DFT results

Crystal  Space group  System  observed  Theory  Remark  Result
SnGe$_2$SiO$_8$  P3  at 10 GPa  -  DFT-PBEsol  -  volume 15 Å³ per atom
Ag$_3$In  P$\bar{3}$m1  +2.4% biaxial strain in the (0001) plane, other dimensions held  -  DFT-r2SCAN  -  lowest optical phonon at the zone centre (negative if imaginary) 43.15 cm⁻¹
BaCaCr$_2$O$_6$  P4/mmm  no spin  -  PBEsol+U  -  density of states within about 0.2 eV of the Fermi level 0.596 states/eV per atom
Ga$_2$AlSb$_3$  I$\bar{4}$m2  -2% biaxial strain in the (001) plane  -  DFT-PBEsol  -  strain normal to the (001) plane 1.861 %
4H-Si  P6$_3$/mmc  -  Si (α): band gap = 1.1 eV  PBE0  -  calculated band gap 2.0 eV
RuAl$_2$  I4/mmm  -0.5% uniaxial strain along [100]  unstrained RuAl2 (Fddd): density = 6.206 g/cm³ (X-ray)  DFT-PBE  -  lattice constant c 8.488 Å; density 6.119 g/cm³; mean distance to the nearest neighbour 2.605 Å; shortest distance from Ru to its first shell of neighbours 2.605 Å; longest distance from Ru to its first shell of neighbours 3.159 Å; mean transverse strain 0.139 %
Pb$_2$SnTiO$_6$  P4mm  -  -  GW (G0W0@PBE)  -  calculated band gap 3.3 eV
AuBi$_3$  P4/mmm  at 4 GPa  -  DFT-PBEsol  -  density of states within about 0.2 eV of the Fermi level 0.448 states/eV per atom; mean Fermi velocity 11.21 10⁵ m/s
RuPdZnPb  P4mm  -0.8% biaxial strain in the (001) plane  -  DFT-PBEsol  -  volume 16 Å³ per atom
BaCaTi$_2$O$_6$  Imm2  -  -  rigid-ion Morse (force field)  doubtful  lowest optical phonon at the zone centre (negative if imaginary) 45.25 cm⁻¹
PtPdSn$_8$  C222  +2% uniaxial strain along [100]  -  DFT-PBEsol  -  longest distance from Sn to its first shell of neighbours 2.810 Å; mean transverse strain -0.599 %
Zr2GeSiO8  I-4  +2.4% uniaxial strain along [110]  -  DFT-PBE  -  lattice constant c 10.58 Å; density 5.416 g/cm³; mean distance to the nearest neighbour 1.804 Å; shortest distance from O to its first shell of neighbours 1.673 Å; longest distance from O to its first shell of neighbours 1.796 Å; mean transverse strain -0.784 %